Computed values

* K2Ga2As2O7 [R-3m]: r²SCAN magnetic moment 0.00 μB/atom
* NaCdIn2 [R-3m]: r²SCAN+rVV10, from the optical spectrum plasma energy of the free electrons 6.66 eV
* Au₂Te₄ThTl₂ [No. 12]: r²SCAN, of the electrons alone, at long wavelengths birefringence 0.427, refractive index 3.681
* ClO₂Os [No. 123], wavelength: 633, thickness: 20: GGA-PBEsol least plasma energy over polarisations 6.51 eV, reflectance at 633 nm 75 %, plasmonic quality −ε1/ε2 at 633 nm 2.85, lightness L* 88, redness a* -2, yellowness b* 8